First-principles data

* bare anatase TiO2(101), Xe atom (bonded to 2 F) of intact adsorbed XeF2, coverage 0.86 per nm²: PBEsol ΔSCF on r²SCAN+rVV10 geometries (remark: its lab check passed, but had no case like this; at best metastable, as a reacted form is lower; less sure, as electrons probably drifted into a level that the hole pulls down) Xe 3d5/2 binding energy (referenced to the vacuum level of the adsorbate-free surface, calibrated to one measured line) 678.04 eV